First-principles data

## Al3 C1 Zr5 [P63/mcm]
r2SCAN results
mean Zr Bader volume: 16.5 Å³
mean Al Bader volume: 24.2 Å³
mean C Bader volume: 13.8 Å³

## Co5 Fe1 Ga6 [Immm]
r2SCAN results
mean Fe Bader volume: 11.7 Å³
mean Co Bader volume: 12.0 Å³
mean Ga Bader volume: 11.6 Å³

## C13H11BrN2O3S [P21]
r²SCAN+rVV10 results
mean C Bader volume: 10.0 Å³
mean H Bader volume: 5.4 Å³
mean O Bader volume: 17.4 Å³
mean N Bader volume: 15.1 Å³
mean S Bader volume: 5.6 Å³
mean Br Bader volume: 36.4 Å³

## Ge3 I2 Se2 [C2/m]
r²SCAN+rVV10 results
mean Ge Bader volume: 19.1 Å³
mean Se Bader volume: 29.4 Å³
mean I Bader volume: 42.1 Å³

## Al2 Ir1 Pd1 Ti2 [P-6m2]
r2SCAN results
mean Ti Bader volume: 10.6 Å³
mean Ir Bader volume: 29.6 Å³
mean Pd Bader volume: 24.3 Å³
mean Al Bader volume: 7.6 Å³

## C10H8CoN8O2 [P-1]
r²SCAN+rVV10 results
mean Co Bader volume: 8.9 Å³
mean C Bader volume: 8.3 Å³
mean O Bader volume: 14.7 Å³
mean N Bader volume: 15.2 Å³
mean H Bader volume: 5.9 Å³

## Ir1 O6 Sr4 [R-3c]
r2SCAN results
mean Sr Bader volume: 16.5 Å³
mean Ir Bader volume: 12.0 Å³
mean O Bader volume: 14.1 Å³

## EuRu(PO4)2 [C2/m]
r2SCAN results
mean Eu Bader volume: 17.2 Å³
mean Ru Bader volume: 11.2 Å³
mean P Bader volume: 2.8 Å³
mean O Bader volume: 14.4 Å³

## Al8 Ga2 Pt1 [C2/m]
r2SCAN results
mean Pt Bader volume: 38.4 Å³
mean Ga Bader volume: 23.9 Å³
mean Al Bader volume: 12.9 Å³

## Au3 Sn1 Sr4 [Pmm2]
r2SCAN results
mean Sr Bader volume: 21.5 Å³
mean Au Bader volume: 39.1 Å³
mean Sn Bader volume: 43.3 Å³

## Bi1 In1 Zn1 [F-43m]
r²SCAN+rVV10 results
mean Zn Bader volume: 17.8 Å³
mean In Bader volume: 26.6 Å³
mean Bi Bader volume: 34.0 Å³

## Ag2 Mg3 Rh1 [P4/mmm]
r2SCAN results
mean Mg Bader volume: 5.9 Å³
mean Rh Bader volume: 27.5 Å³
mean Ag Bader volume: 28.1 Å³